| Crystal | Symmetry | System | Theory | Remark | Result |
|---|---|---|---|---|---|
| Ni5In | Cmmm | - | DFT (PBEsol) | - | bulk modulus 192 GPa |
| ScSbSe3 | P21/m | under uniaxial strain of +2% in the [100] direction, other dimensions fixed | DFT-LDA | - | energy relative to the unstrained cell 2.794 meV/atom; uniaxial stress, positive in tension 1.759 GPa |
| PtNiGeSi | Pmm2 | at 5 GPa | DFT (PBEsol) | without LO-TO splitting | highest zone-center phonon 402 cm-1 |
| AlSBr | Pmn21 | - | HSE06+D3 | - | theoretical smallest direct gap 3.904 eV |
| Rb4Au4Se2TeS | Imm2 | - | vdW-DF3-opt1 | - | volume 31.7 Å³/atom |
| As4Se3SBr4 | Cm | - | r²SCAN+D3(BJ) | - | volume 26.4 Å³/atom |
| C2HgN2 | I-42d | - | HSEsol | - | theoretical band gap 5.93 eV |
| sodium platinum telluride (NaPt2Te3) | R-3m | - | TASK | - | hole mass (harmonic mean over directions) 0.437 m_e |
| potassium calcium iridium hydride (KCaIrH6) | F-43m | - | DFT (PBEsol) | - | bulk modulus 41 GPa |
| VAu intermetallic | P21/m | - | HSE06 hybrid DFT | - | volume 15.4 Å³/atom |
| Zr2N2O | C2/m | - | DFT (PBEsol) | doubtful: two programs disagree under PBEsol | formation energy -2.16 eV/atom |
| Ca2NiPtIn4 intermetallic | Amm2 | - | MACE-MPA-0 (machine-learned potential) | without LO-TO splitting | highest zone-center phonon 169 cm-1 |
| ScInTe3 | P21/m | - | DFT (PBEsol) | - | hole mass (harmonic mean over directions) 0.271 m_e; shear modulus (Hill average) 12.42 GPa; Young's modulus (Hill average) 32.24 GPa; Poisson's ratio (Hill average) 0.298; longitudinal speed of sound in a polycrystal 2.792 km/s |
| lead cadmium telluride (Pb4CdTe5) | R-3m | - | GFN1-xTB (tight binding) | - | bulk modulus 78 GPa |
| GaBPSb | I212121 | - | DFT (PBEsol) | - | volume 18.6 Å³/atom |
| Sb3AlNAs3 | Cm | +3% biaxial strain in the (001) plane | DFT (PBEsol) | - | lattice constant a 15.74 Å; lattice constant b 3.983 Å; lattice constant c 6.336 Å; density 5.282 g/cm³; mean distance to the nearest neighbour 2.363 Å; shortest distance from Al to its first shell of neighbours 1.855 Å |